Compound; Symmetry; System; Functional; Density of states within about 0.2 eV of the Fermi level [states/eV per atom]; Spin polarisation near the Fermi level [%]; Largest spin moment on one atom [μB]
Hf2CrN3; Immm; -1.5% biaxial strain in the (001) plane; OFR2; 0.265; -20.38; 2.589